Calculated properties

crystal, space group, theory, remark, result
BaInIO6, P312, r2SCAN shifted to the HSE06 gap, -, long-wavelength refractive index 1.79; ion-clamped dielectric constant 3.19; n at 589 nm 1.81; zero-frequency electronic birefringence Δn(0) 0.026; birefringence (λ = 589 nm) 0.028; Abbe number (νd) 42
TiP2O7, P2_1/c, r2SCAN shifted to the HSE06 gap, -, threshold energy for direct absorption of 1 per micrometer 4.72 eV; calculated optical absorption onset relative to Eg 0.10 eV; threshold energy for direct absorption of 10 per micrometer 4.89 eV; α at 589 nm (direct transitions only) 0.00 per μm; theoretical maximum power conversion efficiency of a 0.5 μm thick solar cell from direct absorption 0.0 %
MnRhPdPt, Pmmm, r2SCAN, -, Mn-site μ_spin magnitude (incl. SOC) 4.02 μB
Sn2Bi2Po5, P-3m1, HSE06, -, calculated minimum direct energy gap 0.08 eV; calculated energy gap including spin-orbit interaction 0.00 eV
Rb2SmErS4, P2/m, r2SCAN+rVV10 shifted to the HSE06 gap, -, index of refraction at 589 nm for light polarized perpendicular to the ab-plane 2.18; refractive index for 589 nm light polarised parallel to the b-axis 2.30; real part of the refractive index for E ∥ a at 589 nm 2.30
Mn2HfTaO8, Cmmm, r2SCAN+U, "metallic, and in good metals electrons carry most of the heat", Pugh ratio (K/G) 2.06; P-wave velocity VP 6.69 km s⁻¹; transverse sound velocity 3.63 km s⁻¹; average sound speed v_avg 4.05 km s⁻¹; θD 542 K; lower limit of lattice thermal conductivity 1.6 W/mK
Pd8AuTe2, C2/m, r2SCAN, -, interband contribution to ε2 at 0.5 eV 85; interband contribution to ε2 at 0.75 eV 56; interband contribution to ε2 at 1 eV 42; interband contribution to ε2 at 1.25 eV 34; interband contribution to ε2 at 1.5 eV 29; interband contribution to ε2 at 2 eV 19
Ra2Eu(BO3)2, C2/m, r2SCAN, -, calculated electronic band gap 0.00 eV